Computed values

When Ga₄AlBN₆ (R3) (ε_[0001] = +1%, uniaxial) is calculated with r²SCAN (remark: without LO-TO splitting), the top zone-centre optical mode is 792 cm^-1.
We ran r²SCAN on RhNi₂Zn₃ (P4/mmm) and found that its phonon resistivity ρph perpendicular to c at T = 300 K is 6.028 μΩ cm, its c-axis ρe-ph at 300 K is 8.146 μΩ cm, its λep is 0.124 and its mean free path le of conduction electrons at 300 K is 23.02 nm.
When Ba₂SrIn (P4/mmm) is calculated with mBEEF, the ΔEf is -0.29 eV per atom.
We ran HSE06+D3 on hydrogen (Pa-3) (at p = 4 GPa) and found that its avg. NN distance rNN is 0.742 Å, its smallest first-neighbour distance of hydrogen is 0.742 Å and its longest center-to-vertex distance in the H coordination polyhedron is 0.742 Å.